Calculated properties

Crystal; System; Theory; Remark; Elastic constant C11 [GPa]; Elastic constant C22 [GPa]; Elastic constant C33 [GPa]; Elastic constant C23 [GPa]; Elastic constant C13 [GPa]; Elastic constant C12 [GPa]
HfO2 (polar orthorhombic Pca2₁) doped with Ba on 3.12% of the cation sublattice and charge-balanced by vacancies on 1.56% of O sites; (111)-oriented film, ε = +3% (biaxial), one Hf31BaO63 special quasirandom structure, monodomain, x1 along the long cell axis, x3 along P referenced to fluorite; r2SCAN meta-GGA; not checked against measurements; 40; 308; 294; 58; -52; -8
ZrO2 (polar orthorhombic Pca2₁) doped with Ca on 3.12% of the cation sublattice and charge-balanced by vacancies on 1.56% of O sites; (111)-oriented film, ε = -2% (biaxial), one Zr31CaO63 special quasirandom structure, monodomain, x1 along the long cell axis, x3 along P referenced to fluorite; r2SCAN meta-GGA; not checked against measurements; 389; 386; 378; 131; 127; 161